DFT results

clean monoclinic ZrO2(-111) surface, C atom (in C2H5; bonded to 2 H and C, and to Zr of the surface; C-C 1.52 Å, C-surface Zr 2.27 Å) of the adsorbed product of the step ZnEt* → Zn* + Et* (earlier: ZnEt2 dissociates at its bond to Et), coverage = 0.75/nm2 / r2SCAN on r2SCAN+rVV10 geometries (remark: the product may have lower forms) / initial-state Bader charge of C (no core hole): -0.33 e / C Bader charge (core-hole state, incl. hole charge): -1.17 e / Bader electrons gained by the adsorbate upon core-hole creation (overestimates the charge transfer): 0.32
loss of one H atom from adsorbed C2H5 to the Ir(100) surface, leaving C2H4* and H* / RPBE//rev-vdW-DF2 / forward activation barrier from the adsorbed reactant: 0.40 eV
beta-Ga2O3, hydrogen–lithium defect pair (H(i)–Li(Ga)), charge +1, spin 1, on the Ga site with 4 O at a mean 1.84 Å, about Cs symmetry, nucleus: Ga with 4 O at 1.82 to 1.89 Å, 1.89 Å from the atom with the most spin, mean of 2 alike / PBEsol on HSE06 geometries (remark: the sign means little, as η is near 1) / ⁶⁹Ga quadrupole coupling constant: 17.8 MHz
bcc Mo Σ9 (221)[1-10] symmetrical tilt grain boundary containing Mn, with 1.12 solute atoms per square nanometre / DFT (PBEsol) (remark: the same calculation in r2SCAN missed its lab check) / E_seg at the most stable site (reference: most stable site in bulk Mo, negative = bound): -1.42 eV
In2O3 in the amorphous phase, O atom (bonded to 3 In; 2.95 Å from the defect) at interstitial H (charge -1; as a hydroxyl; nearest metals In at 2.5 Å, In at 2.6 Å, In at 2.8 Å, In at 2.9 Å and In at 3.0 Å) / DFT (r2SCAN) (remark: such values missed their lab check; a learned potential made the glass; it may ionize in a larger cell; metals trap two of the electrons, and in HSE06 such forms are almost never as stable as charge +1; includes a lasting rearrangement of the glass; the sign means little, as η is near 1) / NQCC C_Q for ¹⁷O: 3.58 MHz / EFG asymmetry parameter η: 0.95
a 4-atom Nb cluster on bare NiAl(110), lowest form found, unreacted with the surface / RPBE (remark: the same calculation in r2SCAN+rVV10 missed its lab check) / Eb/n relative to isolated adatoms (positive = attractive): 1.26 eV / energy to remove one atom from the cluster as an isolated adatom: 1.93 eV / formation energy per atom relative to the bulk metal: 1.20 eV / Eb/n relative to isolated gas-phase atoms (positive = bound): 5.18 eV / fragmentation energy, N → 2 + 2 atoms, both fragments adsorbed: 2.29 eV
cobalt-doped wurtzite ZnO (4.17% of cation sites), zero pressure, single Zn46Co2O48 SQS realization, lowest switching path found with all atoms free to move independently, 48 f.u. / DFT (PBEsol) (remark: not checked against measurements; a structure has almost no gap, so the k-mesh may be too coarse) / polarization switching barrier: 58.3 meV per formula unit
a-In–Ga–Zn–O with cation ratio In:Ga:Zn = 1:4:1, Ga atom (bonded to 4 O; 2.97 Å from the defect) at interstitial H (charge +1; as a hydroxyl; nearest metals Ga at 2.4 Å, Ga at 2.4 Å, Ga at 2.8 Å, Zn at 2.9 Å and Ga at 3.0 Å) / DFT (r2SCAN) (remark: such values missed their lab check; a learned potential made the glass) / gallium-71 quadrupolar coupling C_Q: 12.0 MHz / EFG asymmetry parameter η: 0.68
α-AlF3(01-12) with one extra AlF3 formula unit, reaction Al(CH3COO)3* → Al(CH3COO)3(g) at the added Al atom (originally bonded to 5 F), 1.92 nm² surface cell / HSE06-D3(BJ)//r2SCAN+rVV10 (remark: not checked against measurements; a state is an ion pair, not a neutral adsorbed molecule; a state may be metastable) / desorption energy of the volatile etch product: 4.04 eV
amorphous Ga-Zn-O with Ga:Zn = 5:1, 22 O atoms (those within 4 Å of the defect) at an O vacancy holding two H (charge 0; as two H on metals; the missing O was bonded to 3 Ga; nearest metals Ga at 1.7 Å, Ga at 1.9 Å, Ga at 2.1 Å, Zn at 2.9 Å and Ga at 3.0 Å) / DFT (r2SCAN) (remark: not checked against measurements; a learned potential made the glass) / initial-state contribution to the mean oxygen 1s binding-energy shift from the same atoms in the absence of the defect: -0.07 eV
amorphous In-Ga oxide (In:Ga = 2:1), In atom (bonded to 6 O; 3.18 Å from the defect) at interstitial H (charge +1; as a hydroxyl; nearest metals In at 2.3 Å, Ga at 2.4 Å, Ga at 2.7 Å, In at 3.0 Å and In at 3.2 Å) / LAK on r2SCAN geometries (remark: such values missed their lab check, which had only other elements; a learned potential made the glass) / C_Q(¹¹⁵In): 210 MHz
clean (10-10)-oriented AlN surface, C atom (in C4H10Al; bonded to 3 H and C; C-C 1.55 Å) of reacted AlEt3 (split into C4H10Al (on Al and N) and C2H5 (on Al)), coverage = 1.08/nm2 / HSE06 ΔSCF on r2SCAN+rVV10 geometries (remark: not checked against measurements; other products may be lower) / C 1s XPS chemical shift vs. C bonded to 3 H and one C in gaseous triethylaluminium: -0.40 eV
surface formed by adsorbing HBr on bare Cu2O(111) at an areal density of 0.8 nm⁻², 1.24 nm² surface cell / r2SCAN+rVV10 (remark: a rebuilt layer, which a real surface needn't reach; from a provisional projection; its electronic state is in doubt) / mean ICOHP of the intact back bonds to Cu, O before the modification (surface Cu bonded to 1 Br of the added atoms): -1.27 eV / mean ICOHP of the intact back bonds to Cu, O after the modification (surface Cu bonded to 1 Br of the added atoms): -0.95 eV
SiC (P63mc), As on Si's site at the Si core of the Frank partial of vacancy type, 4H polytype, Burgers vector 1/4[0001], line along ⟨11-20⟩, fault plane (0001), lowest core structure found, one defect per 12.3 Å of line / HSE06 on r2SCAN geometries (remark: the same calculation in r2SCAN missed its lab check in Si) / defect–dislocation binding energy at EF = EV + 0.59 eV, positive for attraction: 0.96 eV / defect–dislocation binding energy at EF = EV + 2.27 eV, positive for attraction: 1.91 eV
lone Al adatom at a square-microfaceted A step on Ag(111) / transition-state theory on r2SCAN+rVV10 (remark: this method missed its lab check on barriers; the adatom is metastable, as it's lower once it enters or rearranges the surface) / jump rate per path parallel to the step at its foot, 25 °C: 720000 s⁻¹ / jump rate per path parallel to the step at its foot, 100 °C: 1.8e+07 s⁻¹ / jump rate per path parallel to the step at its foot, 250 °C: 6.7e+08 s⁻¹ / jump rate per path parallel to the step at its foot, 400 °C: 5.1e+09 s⁻¹
amorphous Ga-Zn-O with Ga:Zn = 1:2, Zn atom (with a share of the trapped electrons; neighbours O at 1.93, 2.02 and 2.17 Å; nearest metal Zn at 2.43 Å; 1.61 Å from the defect) at an O vacancy with one H 2.6 Å away (charge -1; as H on metal; the missing O was bonded to 4 Zn; the metals nearest to the vacant site are Zn at 1.5 Å, Zn at 1.6 Å, Zn at 1.8 Å, Zn at 2.1 Å and Zn at 3.5 Å) / DFT (r2SCAN) (remark: a learned potential made the glass; metals trap two of the electrons, and in HSE06 such forms are almost never as stable as charge +1) / s-electron gain inside the atomic sphere vs. the same atom with no defect: 0.07